- kagome Fe3Sn2 (R-3m): r2SCAN meta-GGA volume per atom 16 Å³ per atom
- Na2SrO2 (P-3m1): r2SCAN+rVV10 volume per atom 15 Å³ per atom
- Ca2Fe2O5 (Ima2): r2SCAN meta-GGA bulk modulus 136 GPa
- Sr3Ca2V3O13 (P-1): r2SCAN+U density 3.84 g/cm³, energy relative to competing phases 0 meV atom⁻¹